* ScBO$_3$(10-14) contacted by TmIn$_3$(100): r2SCAN+rVV10 with HSE06 band edges (remark: this method failed a lab check: a barrier's change between two metals on one substrate; 4f levels left out) n-SBH 1.36 eV, p-SBH 4.96 eV
* Sr in contact with Ga$_2$AsSb(001): DFT (r2SCAN) interfacial energy σ -2.66 J m⁻²
* HfRu in contact with β-Ga$_2$O$_3$(-201): DFT (r2SCAN) interfacial energy σ -0.50 J m⁻²
* Pd(100) deposited on MgSe(100): r2SCAN+rVV10 shortest nearest-neighbor distance across the interface 2.60 Å, interfacial dipole energy 1.60 eV
* F-43m AlP(110) on I-42d CuGaS2(110): hybrid DFT (HSE06) valence-band edge of AlP above that of CuGaS$_2$ -0.09 eV
* V$_2$H in contact with 3C-SiC(001): DFT (r2SCAN) interfacial energy σ 1.08 J m⁻²
* Ga$_{0.5625}$Al$_{0.4375}$Sb/GaSb heterojunction grown on GaSb(001): HSE06+SOC conduction-band edge of GaSb above that of Ga0.5625Al0.4375Sb -0.340 eV, valence-band edge of Ga0.5625Al0.4375Sb above that of GaSb -0.190 eV, calculated energy gap of Ga0.5625Al0.4375Sb 1.120 eV, calculated energy gap of GaSb 0.589 eV
* YZn in contact with c-BN(001): r2SCAN with HSE06 band edges (remark: this method failed its lab check) n-SBH 3.19 eV, p-SBH 2.59 eV